r2SCANh run on triclinic Zn₁₆Si₈O₃₁Se (P1) finished: computed electronic band gap Eg with SOC included = 2.97 eV, ρ_calc = 4.75 g/cc, formation energy ΔEcp relative to the most competing phases = 65 meV/atom
r2SCAN run on orthorhombic Rh₂Mo (Pnma), (113) surface finished: E_surf = 2.83 J/m²
r2SCAN run on cubic Mo₂VTi (Fm-3m), (331) surface finished: E_vac − EF = 4.24 eV
r2SCAN run on tetragonal Nb₃₂AsN₂₄ (P4/mmm), no spin finished: V/N = 12.0 Å3/atom
HSE06, as a correction to r2SCAN run on ilmenite cadmium metatitanate, (0001) surface (remark: about 1.3 eV more on a face of like energy) finished: HSE06 electron affinity = 1.81 eV, HSE06 ionisation potential (IP) for the lowest-energy facet = 6.47 eV
r2SCAN run on Ce4Rh12Si (Im-3m) finished: G = 36 GPa, Young's modulus E = 103 GPa
r2SCAN run on orthorhombic Np₃CeO₈ (Cmmm) finished: ΔEf = -3.70 eV per atom
HSE06 run on Al2CS (P-3m1) finished: computed direct gap Eg^dir = 4.13 eV, ρ_calc = 2.45 g/cc, formation energy ΔEcp relative to the most competing phases = -39 meV/atom
r2SCAN+U run on trigonal MnHgTeO₆ (P312) finished: maximum magnetic moment on an individual atom = 2.63 Bohr magnetons, magnetization = 0.31 T, energy of the lowest non-ferromagnetic order relative to the ferromagnetic state = 1 meV per magnetic atom
r2SCAN+U+rVV10 run on Ba2CuF6 (Cmce), (001) surface finished: E_surf = 0.68 J/m²
r2SCAN run on monoclinic K₂GeTe₃ (C2/m) finished: net spin moment = 0.00 μB per atom
r2SCAN+rVV10 run on orthorhombic OsWSc (Cmcm) finished: ρ_calc = 13.46 g/cc, formation energy ΔEcp relative to the most competing phases = 31 meV/atom, E_coh per atom = 7.33 eV per atom, electronic density of states at the Fermi level N(EF) = 0.77 per eV per atom
r2SCAN+rVV10 run on In2TeS2 (R3m) finished: ΔEf = -0.59 eV per atom
HSE06 run on monoclinic BIT (Cc) finished: computed band gap Eg = 3.81 eV; vs lab value: Bi4Ti3O12 (phase not stated): band gap = 3.1 eV
r2SCAN run on Ti8O13 (R-3) finished: K0 = 179 GPa
r2SCAN run on Cu3Au-type ZnPt₃ finished: ρ_calc = 18.28 g/cc, formation energy ΔEcp relative to the most competing phases = -5 meV/atom, E_coh per atom = 4.97 eV per atom, electronic density of states at the Fermi level N(EF) = 0.91 per eV per atom